* tetragonal calcium zirconium vanadium oxide (CaZrV₂O₈) (I-4m2, No. 119): r2SCAN (remark: signs depend on the cell's orientation) r13 Pockels coefficient 4.91 pm/V, r51 Pockels coefficient 3.68 pm/V
* triclinic C₅H₈LiNO₄ (P1, No. 1): r²SCAN and r²SCAN+rVV10 (remark: signs depend on the cell's orientation) r52 Pockels coefficient 0.56 pm/V, r61 Pockels coefficient -0.50 pm/V, r41 Pockels coefficient 0.48 pm/V, r62 Pockels coefficient 0.47 pm/V, r43 Pockels coefficient 0.44 pm/V, r53 Pockels coefficient 0.38 pm/V
* monoclinic ordered Hg₀.₅Zn₀.₅S (Cm, No. 8): r2SCAN (remark: signs depend on the cell's orientation) r42 Pockels coefficient 8.88 pm/V, r11 Pockels coefficient -7.98 pm/V, r23 Pockels coefficient 4.62 pm/V, r62 Pockels coefficient 4.46 pm/V, r31 Pockels coefficient 4.31 pm/V, r21 Pockels coefficient 3.41 pm/V
* orthorhombic ordered In₀.₂Al₀.₈Sb (Imm2, No. 44): r²SCAN and r²SCAN+rVV10 (remark: signs depend on the cell's orientation) r42 Pockels coefficient -2.47 pm/V, r23 Pockels coefficient -2.43 pm/V, r51 Pockels coefficient 2.37 pm/V, r13 Pockels coefficient 2.23 pm/V, r33 Pockels coefficient -0.09 pm/V